Calculated properties

With EAM (force field), we obtain for the (110) surface of CoPtCu2 (space group P4mm) (7.5 Å film) a surface formation energy of 2.12 J/m2.
With r2SCAN+D4, we obtain for a neutral As vacancy (site 3 of 6) in In6GaAs6Sb (space group P1) (28-atom cell, from the pure elements) a formation energy of 2.85 eV.
Calculations on a neutral magnesium interstitial (Mg_i) in MgHgZnS3 (space group P3m1) (48-atom cell, from the pure elements) with LDA (remark: doubtful: it includes the strain energy of another functional's geometry) yield a formation energy of -0.25 eV.
With optB88-vdW, we obtain for a neutral manganese interstitial (Mn_i) in H4MnO2Br2 (space group C2/m) (36-atom cell, from the pure elements) (remark: not the ground state; doubtful: it includes the strain energy of another functional's geometry) a formation energy of 1.85 eV.
With HSE06, we obtain for the (101) surface of Pt2Pd3Cu (space group P4/mmm) (10.7 Å film) (remark: doubtful: it includes the strain energy of another functional's geometry) a surface formation energy of 1.62 J/m2.
With PBEsol, we obtain for a neutral vacant molybdenum site (Va_Mo) in NbW5Mo2 (space group C2/m) (24-atom cell) a density of states N(E) averaged over approximately EF ± 0.4 eV of 0.581 states/eV per atom.
With LDA, we obtain for a free-standing 2D crystal of BiSbS2I2 (space group Pmn2_1) (2 layers) (remark: doubtful) a hole eff. mass (directional harmonic avg.) of 3.681 m0.
With r2SCAN-L, we obtain for CoNi2 (space group P-3m1) a magnetization M of 1.01 μ_B/atom.
Calculations on the (110) surface of Ta2VMo3 (space group P4/mmm) (8.9 Å film) with r²SCAN yield a density of states N(E) averaged over approximately EF ± 0.2 eV of 0.856 states/eV per atom.
Calculations on a neutral Ba interstitial in BaSrZn2 (space group P4/mmm) (32-atom cell) with PBEsol yield a density of states N(E) averaged over approximately EF ± 0.4 eV of 0.751 states/eV per atom.
Calculations on Cu3Zn(0001) (space group P6_3/mmc) (8.4 Å film) with BEEF-vdW (remark: doubtful: it includes the strain energy of another functional's geometry) yield a surface formation energy of 1.14 J/m2.
Calculations on CdHgTe2 (space group I-42d) with HISS yield a calculated lowest direct band-gap energy E_dir of 1.000 eV.
With r2SCAN+SOC, we obtain for I substituting for S in V2CS (space group R-3m) (1 in 7) a ΔE_sub of 3.30 eV.
With r²SCAN, we obtain for a neutral vacant platinum site (Va_Pt) (next to 2 Au and 10 Pt) in Pt3Au (space group Pmmm) (32-atom cell, Pt-rich) a formation energy of 0.72 eV.
Calculations on a nitrogen-for-phosphorus substitution (N_P) in rock salt InP (1 in 16) with r²SCAN yield a density of states N(E) averaged over approximately EF ± 0.4 eV of 0.388 states/eV per atom.
With r²SCAN, we obtain for Ba2CaF6 (space group Immm) a conduction-band effective mass of 0.53 m0.
With HSEsol, we obtain for a hafnium-for-zirconium substitution (Hf_Zr) in ordered Zr0.5Ti0.5Se2 (space group P2/m) (1 in 4) a density of states N(E) averaged over approximately EF ± 0.4 eV of 0.061 states/eV per atom.
With r²SCAN, we obtain for Ca2Cu3Zn(10-10) (space group P6_3/mmc) (9.2 Å film) (remark: doubtful) a density of states N(E) averaged over approximately EF ± 0.2 eV of 0.516 states/eV per atom.
Calculations on a neutral vacant gold site (Va_Au) in MgAuF5 (space group P-1) (28-atom cell) with r²SCAN yield a total spin moment per cell of 1 Bohr magnetons and a maximum atom-resolved spin moment of 0.555 Bohr magnetons.
Calculations on Hf2TiMoN2(010) (space group Amm2) (14.9 Å film) with HSE06 (remark: doubtful: it includes the strain energy of another functional's geometry) yield a surface formation energy of 2.58 J/m2.
Calculations on a neutral Ge-on-Mn antisite (site 2 of 3) in Mn5Co6Ge (space group Immm) (24-atom cell) with r²SCAN yield a density of states N(E) averaged over approximately EF ± 0.4 eV of 0.620 states/eV per atom, an electron spin polarization in an energy window around EF of 48.61 %, a total spin moment per cell of 39.08 Bohr magnetons and a maximum atom-resolved spin moment of 3.173 Bohr magnetons.
With OFR2, we obtain for a neutral vacant platinum site (Va_Pt) (site 2 of 4) in Mg2Pt9Ga (space group P4/mmm) (24-atom cell, from the pure elements) (remark: doubtful: it includes the strain energy of another functional's geometry) a formation energy of 1.52 eV.
With MS-PBEl, we obtain for chalcopyrite ZnSnAs2 (space group I-42d) a calculated E_gap (HOMO-LUMO) of 0.068 eV.
With HSE06, we obtain for neutral potassium on the strontium site (K_Sr) (site 2 of 2) in KSr2InBr6 (space group R3) (30-atom cell, from the pure elements) (remark: doubtful: it includes the strain energy of another functional's geometry) a formation energy of 2.78 eV.